DFT results

amorphous InGaZnO4 of low density (5.24 g/cm³), O atom (bonded to 1 Ga and 2 Zn at 1.83 to 1.97 Å), defect-free, quenched sample 6
functional: DFT-r2SCAN
remark: such values missed their lab check; a learned potential made the glass
¹⁷O quadrupole coupling constant (C_Q): 5.20 MHz
electric field gradient asymmetry parameter: 0.42